Calculated properties

Compound; Space group; System; Functional; Half the trace of the surface stress tensor (tensile positive) [N/m]
Ba2PdO3; Immm; (110) surface, ending in half a plane of O over Ba2PdO2; r2SCAN; 0.6